1. HgCdS2 in R3m: TASK calculated E_g^dir 1.080 eV